| Compound | Symmetry | Method | Density of states at the Fermi energy [per eV per atom] |
|---|---|---|---|
| Mg3Pd3Ga | R-3m | r²SCAN | 0.44 |
| Ni2Pd5Au2 | P-1 | r²SCAN | 0.65 |